compound & space group & case & theory & remark & result \\
\hline
Sr$_5$Pt$_2$Zn$_5$ & C2/m, no. 12 & (001) face & r²SCAN & - & E$_{surf}$ 0.62 J/m^2 \\
BaIn$_2$SiSe$_2$S$_4$ & P1, no. 1 & - & HSE06+D3 & - & heat of formation -1.12 eV/atom \\
CuNi$_4$O$_5$ & I4/m, no. 87 & ion: O, by: vacancy, directions: 1 & r²SCAN+U (on a learned potential's structures, which DFT didn't relax again where its forces were small, with any size correction from that potential's own relaxations) & here with no correction for the supercell's size & migration energy for vacancy-mediated O diffusion along the most favorable pathway 2.98 eV \\
NaY$_3$GeS$_3$ & I4$_1$32, no. 214 & (100) face & r²SCAN & - & E$_{surf}$ 0.62 J/m^2 \\
CoSc2O4 & Pnma & - & r²SCAN+U & - & atomic volume 11.3 Å³/atom \\
KPO$_3$ & P2$_1$3, no. 198 & - & r²SCAN & - & shear modulus G 11 GPa; elastic modulus (E) 29 GPa \\
Ba2PtO3 & Immm & - & HSE06 & - & calculated VBM–CBM gap 1.70 eV \\
Ba$_2$Sr$_2$GeTe$_2$ & Fdd2, no. 43 & - & r²SCAN+rVV10 & - & net spin moment 0.00 μ_B/atom \\
CoPt$_2$ & C2/m, no. 12 & - & r²SCAN & - & shear modulus G 85 GPa; elastic modulus (E) 227 GPa \\
BeGeN$_2$ & Pmc2$_1$, no. 26 & - & r²SCAN & - & B$_0$ 212 GPa \\
CuAl$_3$ & P4/mmm, no. 123 & (102) face, slab: large & r²SCAN & - & E$_{ad}$ of Cl using r²SCAN -1.26 eV \\
Fe$_5$Co$_2$Ga & P4/mmm, no. 123 & - & r²SCAN & - & heat of formation -0.10 eV/atom \\